Simulation summary

Compound  Symmetry  Method  Remark  Result
Ru₂Ti₃O₁₀  P4₂/mnm  r2SCAN+U  -  largest atomic moment 0.98 μB; magnetisation 0.00 T; lead of parallel spins over the best other order -166 meV per magnetic atom
Sc₂Fe₂Ba₃Ge₂O₅  I4/mmm  r2SCAN  -  largest atomic moment 2.93 μB; magnetisation 0.00 T; size of the spin polarisation at Fermi level 0.00 %; lead of parallel spins over the best other order -163 meV per magnetic atom
Ir₂Cr  Cmcm  r2SCAN  -  largest atomic moment 2.16 μB; magnetisation 0.00 T; size of the spin polarisation at Fermi level 0.00 %; lead of parallel spins over the best other order -199.4 meV per magnetic atom
In₃Fe₃CoO₁₀  R3m  r2SCAN+U  -  largest atomic moment 3.84 μB; magnetisation 0.00 T; lead of parallel spins over the best other order -154 meV per magnetic atom
CrIn₂O₃  P2₁/c  r2SCAN+U  -  largest atomic moment 2.41 μB; magnetisation 0.00 T; size of the spin polarisation at Fermi level 0.00 %; lead of parallel spins over the best other order -31 meV per magnetic atom
RhGaFe₂Mn₇Mg₁₁Ge₈O₄₀  R3m  r2SCAN+U  -  largest atomic moment 4.18 μB; magnetisation 0.00 T; lead of parallel spins over the best other order -149 meV per magnetic atom
Mn₂SiTeF₆  Fdd2  r2SCAN+U  -  largest atomic moment 4.20 μB; magnetisation 0.00 T; lead of parallel spins over the best other order -13 meV per magnetic atom
CrSiTeO7  P-1  r2SCAN+rVV10  the magnetic order is undecided  largest atomic moment 2.27 μB; magnetisation 0.05 T; lead of parallel spins over the best other order -89 meV per magnetic atom
Ru₂InO₆  P4₂/mnm  r2SCAN  -  largest atomic moment 1.14 μB; magnetisation 0.00 T; size of the spin polarisation at Fermi level 0.00 %; lead of parallel spins over the best other order -179 meV per magnetic atom
Re₂Nb₂Ba₃K₂O₁₃  Amm2  r2SCAN  -  largest atomic moment 1.09 μB; magnetisation 0.00 T
Mn2Co4SbAs  P4/mmm  r2SCAN  -  largest atomic moment 3.60 μB; magnetisation 1.39 T; size of the spin polarisation at Fermi level 100 %; lead of parallel spins over the best other order 193 meV per magnetic atom
NbCo₂BaN₃  P2₁/m  r2SCAN  the magnetic order is undecided  largest atomic moment 1.85 μB; magnetisation 0.45 T; size of the spin polarisation at Fermi level 37 %; lead of parallel spins over the best other order 0.0 meV per magnetic atom
Al₁₇BeFe₉  P4/mmm  r2SCAN  -  largest atomic moment 1.12 μB; magnetisation 0.01 T; size of the spin polarisation at Fermi level 17 %; lead of parallel spins over the best other order -16 meV per magnetic atom
Fe₈O₁₅H₆  P1  r2SCAN+U+rVV10  -  largest atomic moment 3.98 μB; magnetisation 0.00 T; lead of parallel spins over the best other order -188.3 meV per magnetic atom
InFe₂Th₂  Immm  r2SCAN  -  largest atomic moment 2.44 μB; magnetisation 0.32 T; size of the spin polarisation at Fermi level 39 %; lead of parallel spins over the best other order 21.6 meV per magnetic atom
WCrCoCaSe₆  P3m1  r2SCAN  the magnetic order is undecided  largest atomic moment 2.89 μB; magnetisation 0.16 T; lead of parallel spins over the best other order 0.0 meV per magnetic atom
copper metasilicate (CuSiO₃)  Pmc2₁  r2SCAN+U  -  largest atomic moment 0.73 μB; magnetisation 0.00 T; lead of parallel spins over the best other order -1 meV per magnetic atom
Ir₂CoFe  I4̄m2  r2SCAN  the magnetic order is undecided  largest atomic moment 3.02 μB; magnetisation 1.07 T; size of the spin polarisation at Fermi level 24 %; lead of parallel spins over the best other order 6 meV per magnetic atom
NbPSe  R3̄m  r2SCAN+rVV10  the magnetic order is undecided  largest atomic moment 0.42 μB; magnetisation 0.15 T; size of the spin polarisation at Fermi level 28 %; lead of parallel spins over the best other order 0.8 meV per magnetic atom
GaNiF₅  C222₁  r2SCAN+U  -  largest atomic moment 1.75 μB; magnetisation 0.00 T; lead of parallel spins over the best other order -16 meV per magnetic atom
Mg2NiRh5B2  P4/mbm  r2SCAN  -  largest atomic moment 1.01 μB; magnetisation 0.14 T; size of the spin polarisation at Fermi level 9 %; lead of parallel spins over the best other order 14 meV per magnetic atom
Ru₂VB  Cmce  r2SCAN  the magnetic order is undecided  largest atomic moment 0.33 μB; magnetisation 0.00 T; size of the spin polarisation at Fermi level 0.00 %; lead of parallel spins over the best other order -3 meV per magnetic atom
V3In2Sn5  P-1  r2SCAN  -  largest atomic moment 2.08 μB; magnetisation 0.00 T; size of the spin polarisation at Fermi level 0.00 %
CoVWN4  P-4m2  r2SCAN  -  largest atomic moment 2.24 μB; magnetisation 0.00 T; size of the spin polarisation at Fermi level 0.00 %; lead of parallel spins over the best other order -10 meV per magnetic atom